With PET-OMAD-S (machine-learned potential), we obtain for AgSe3 (space group Im-3m) a formation energy of 0.0 eV atom⁻¹.